Calculated properties

crystal  symmetry  functional  total magnetic moment per atom [μB/atom]
CaAgBi  Pnma  r²SCAN+rVV10  0.0
ZnMoO₄  R-3  r²SCAN+D4  0.0
CuO  I4/mmm  HSE  0.0
NH₄FeCl₃  Cm  r²SCAN+rVV10  0.4
Mg₂Cd₂TeS₃  P-4m2  r²SCAN+rVV10  0.0
ZrNiH  Cmcm  GGA-PBE  0.0
Na₂CrAs  Cmcm  r²SCAN  0.0
BaCo5Sb3  Cmcm  r²SCAN  0.8